DFT results

formula, space group, case, method, remark, formation energy [eV per atom]
ZrPd₂Zn₃, P4mm, -, DFT-r2SCAN, -, -0.44
In₂B₅Sb₇, R3m, -, MACE-MPA-0 (machine-learned potential), -, 0.33
WAg₃, Pmmm, -, DFT-PBEsol, -, 0.55
Sc₆NiRu₂Ir₃, C2/m, -, DFT-PBEsol, doubtful: it relaxed to a cell whose proportions differ from the given one's by over 8%, -0.80
NiAgIn₄, P4/mmm, -, DFT-PBEsol, -, -0.09
CdTa₂O₆, C2/m, -, DFT-r2SCAN, -, -2.72
ScRu₂Ga, Fm-3m, -, DFT-PBEsol, -, -0.42
TaNbB₄, Pmmm, periodic 1/1 multilayer, RPA@r2SCAN, -, -0.71